Computed values

| Formula | Symmetry | System | lab value | Method | Remark | Result |
|---|---|---|---|---|---|---|
| Ru6CoNi3 | P4mm | -3.6% biaxial strain in the (001) plane | - | vdW-DF-cx | - | average DOS within approximately ±0.2 eV of the Fermi level 1.329 states/eV per atom; spin polarization P close to the Fermi level -1.77 % |
| Ni$_5$TlP | P4/mmm, No. 123 | - | - | DFT-HSE06 | - | average DOS within approximately ±0.2 eV of the Fermi level 0.134 states/eV per atom |
| Ir$_3$Te$_4$ | R-3m, No. 166 | -0.8% equibiaxial strain in (11-20) | - | BLYP | - | average DOS within approximately ±0.2 eV of the Fermi level 0.929 states/eV per atom |
| TiV$_2$C$_2$ | Immm, No. 71 | - | - | DFT (LDA) | - | average DOS within approximately ±0.2 eV of the Fermi level 0.404 states/eV per atom |
| TiIrCuAl5 | P3m1 | +2% biaxial strain in the (0001) plane | - | DFT (LDA) | - | average DOS within approximately ±0.2 eV of the Fermi level 0.525 states/eV per atom |
| VCu$_3$ | Pmmn, No. 59 | - | - | DFT-HSE06 | - | average DOS within approximately ±0.2 eV of the Fermi level 0.298 states/eV per atom; shear modulus (VRH average) 61.02 GPa; VRH-averaged elastic modulus E 162.8 GPa; relative energy vs. the Fm-3m polymorph -0.13 meV atom⁻¹; Hill-averaged Poisson ratio 0.334; longitudinal sound speed in the polycrystalline material 5.432 km/s |
| gallium selenide | P6$_3$/mmc, No. 194 | - | - | r²SCAN-L | - | average DOS within approximately ±0.2 eV of the Fermi level 0.377 states/eV per atom; mean magnitude of the group velocity on the Fermi surface 6.829 10⁵ m/s; relative energy vs. the I4/mmm polymorph 88.78 meV atom⁻¹ |
| CdMn$_2$Rh$_3$ | P4/mmm, No. 123 | - | - | DFT-PBEsol | - | average DOS within approximately ±0.2 eV of the Fermi level 0.831 states/eV per atom; spin polarization P close to the Fermi level 66.21 %; maximum spin magnetic moment on a single atom 3.168 μ_B |
| Ti4Mn3Rh | P4/mmm | - | - | DFT-r2SCAN | - | average DOS within approximately ±0.2 eV of the Fermi level 0.814 states/eV per atom |
| MoCr$_4$Al | F-43m, No. 216 | - | - | DFT-PBEsol | - | average DOS within approximately ±0.2 eV of the Fermi level 0.623 states/eV per atom; shear modulus (VRH average) 105.8 GPa; VRH-averaged elastic modulus E 276.9 GPa; C11 369.3 GPa; C12 178.1 GPa; C44 113.1 GPa |
| HfCrN | P4/nmm, No. 129 | uniaxially strained by +2% along [001] | - | BLYP | - | average DOS within approximately ±0.2 eV of the Fermi level 0.538 states/eV per atom; energy relative to the unstrained structure 3.932 meV atom⁻¹; uniaxial stress (+ tensile, − compressive) 5.418 GPa |
| RuCo$_5$ | Cmmm, No. 65 | - | - | DFT (LDA) | - | average DOS within approximately ±0.2 eV of the Fermi level 1.832 states/eV per atom; spin polarization P close to the Fermi level -10.75 %; maximum spin magnetic moment on a single atom 1.285 μ_B |
| TaW$_5$Cr | Fmm2, No. 42 | - | - | GAM | - | average DOS within approximately ±0.2 eV of the Fermi level 0.474 states/eV per atom |
| Fe$_5$PtPdNi$_3$ | Amm2, No. 38 | - | - | HSE12s | - | average DOS within approximately ±0.2 eV of the Fermi level 0.332 states/eV per atom; spin polarization P close to the Fermi level -45.29 %; maximum spin magnetic moment on a single atom 3.531 μ_B |
| CaCu$_2$Si$_2$ | I4/mmm, No. 139 | - | - | DFT-HSE06 | - | average DOS within approximately ±0.2 eV of the Fermi level 0.240 states/eV per atom |
| ScPt$_2$Zn$_2$ | P4/mmm, No. 123 | - | - | DFT-HSE06 | - | average DOS within approximately ±0.2 eV of the Fermi level 0.463 states/eV per atom |
| Ga4As3N | Pm-3m | - | - | DFT-HSE06 | doubtful | average DOS within approximately ±0.2 eV of the Fermi level 0.377 states/eV per atom |
| MnCo$_2$Ga$_3$ | P4/mmm, No. 123 | - | - | DFT-PBEsol | - | average DOS within approximately ±0.2 eV of the Fermi level 0.435 states/eV per atom; spin polarization P close to the Fermi level -6.89 %; maximum spin magnetic moment on a single atom 2.325 μ_B |
| Zr$_4$FeAl$_2$O | P-3m1, No. 164 | - | - | GAM | - | average DOS within approximately ±0.2 eV of the Fermi level 0.761 states/eV per atom |
| CoNi$_3$Al$_4$ | P4/mmm, No. 123 | - | - | DFT-PBEsol | - | average DOS within approximately ±0.2 eV of the Fermi level 0.503 states/eV per atom; spin polarization P close to the Fermi level -9.33 %; maximum spin magnetic moment on a single atom 0.486 μ_B |
| TaNbRuCo$_3$ | R3m, No. 160 | - | - | DFT-r2SCAN | - | average DOS within approximately ±0.2 eV of the Fermi level 0.974 states/eV per atom; spin polarization P close to the Fermi level -12.42 %; maximum spin magnetic moment on a single atom 1.597 μ_B |
| CrFeIr$_2$ | Pmmm, No. 47 | (001) biaxial strain, ε$_∥$ = +3%, ε$_⊥$ = 0 | - | DFT-HSE06 | - | average DOS within approximately ±0.2 eV of the Fermi level 0.449 states/eV per atom; spin polarization P close to the Fermi level -27.84 % |
| SrZrSb$_2$ | R-3m, No. 166 | - | - | r²SCAN+SOC | - | average DOS within approximately ±0.2 eV of the Fermi level 0.194 states/eV per atom |
| chromium arsenide | I4$_1$md, No. 109 | at the lattice parameters of VAs | unstrained CrAs (MnP type): ordered moment = 1.7 μB (for Cr, double-helix order) | WC | - | average DOS within approximately ±0.2 eV of the Fermi level 0.970 states/eV per atom; mean magnitude of the group velocity on the Fermi surface 1.416 10⁵ m/s; spin polarization P close to the Fermi level 44.13 %; maximum spin magnetic moment on a single atom 1.266 μ_B |